According to r2SCAN, Au4Al in I4/m has a mean Bader basin volume (Au) of 19.9 Å³ and a mean Bader basin volume (Al) of 5.5 Å³.